First-principles data

Compound, Space group, System, Functional, Remark, Result
reaction IrO(MeCp)* → IrO* + (MeCp)* on Ir(100), -, -, harmonic transition-state theory on optB88-vdW//rev-vdW-DF2, "the same calculation in rev-vdW-DF2 missed its lab check on barriers; an adsorbate's ring lies on the surface, and has nearly left its metal", log10 of the forward rate constant in s⁻¹ at 200 °C 10.3; log10 of the forward rate constant in s⁻¹ at 300 °C 10.8; log10 of the forward rate constant in s⁻¹ at 400 °C 11.1
amorphous Ga-Zn-O with Ga:Zn = 5:1, -, "O atom (bonded to 3 Ga and 1 Zn; 2.83 Å from the defect) at an O vacancy with one H 2.1 Å away (charge -1; as H on metal; the missing O was bonded to 3 Ga; the metals nearest to the vacant site are Ga at 1.5 Å, Ga at 1.7 Å, Ga at 2.5 Å, Ga at 3.5 Å and Zn at 3.5 Å)", HSE06 on r²SCAN geometries, such values missed their lab check; a learned potential made the glass; metals trap two of the electrons, ¹⁷O QCC (C_Q) 3.51 MHz
low quartz (silicon dioxide), -, "Ir dopant on a Si site, charge -1, spin 1, about C2 symmetry, nucleus: O with 2 Si at 1.60 to 1.62 Å, 4.34 Å from the atom with the most spin, mean of 2 alike", r²SCAN on HSE06 geometries, -, oxygen-17 quadrupole coupling constant (QCC) -4.72 MHz; Voronoi spin population of the atom 0.004 electrons
Zr(OH)4(H2O)2 + C6H9NO6 = Zr(C6H6NO6)(OH)(H2O)3 + 2 H2O (aqueous), -, "ligand, in any protonation state: nitrilotriacetate", ωB97M-V/C-PCM//B3LYP-D4 with no outer waters, "not checked against measurements, and ωB97M-V/SMD's mean absolute error on binding constants is 9.3 log units", log10(Keq) at T = 25 °C 23.5
diniobium nitride, P-31m, "vacancy-mediated migration of Mn, occupying the Nb lattice site, associated with a missing Nb atom", PBEsol on r²SCAN geometries, not checked against measurements; activation energies built on it missed their lab check, "in-plane migration barrier, (001) plane 2.65 eV; Em (3D), upper bound 3.26 eV; E_saddle,max (solute hops) − E_min (solute–vacancy pair) 2.28 eV"
wurtzite AlN co-doped with Li (16.7% of cation sites) and P (16.7% of cation sites), -, "cell relaxed to zero stress, single Al32Li8P8N48 SQS, all units switched together via the layered hexagonal phase", r²SCAN+rVV10, -, cell volume per cation at the saddle point 19.10 Å3; transition-state c/a ratio 1.259; computed band gap (at the transition state) 0.92 eV
gaseous Ni(OH)(hfac)⁻, -, "doublet, anion of: (hexafluoroacetylacetonato)(hydroxo)nickel", ωB97X-D3(BJ), -, center-to-ligand d_min(Ni–O) 1.857 Å; longest Ni–O distance from the central atom to a ligand 2.018 Å; smallest angle subtended at nickel by two bonded oxygen atoms 89 °; ∠(O–Ni–O)_max 136 °
"hydroxylated rutile SnO2(110), with 4.7 terminal OH and 4.7 bridging OH per nm²", -, "ordered monolayer of the silanetriol C12H28O3Si (O-H* + R-Si(OH)3 → O-Si(OH)2R* + H2O, R = dodecyl), coverage 4.66 molecules nm⁻², 2 per surface cell", rev-vdW-DF2, not checked against measurements; sensitive to the slab's thickness; the silanes aren't cross-linked; includes a rearrangement of the surface, "monolayer formation energy per molecule from the uncoated substrate and the vapor (negative values favorable) -1.13 eV; ΔE_rxn per unit area (vs uncoated surface + gas, negative if exothermic) -5.3 eV/nm²"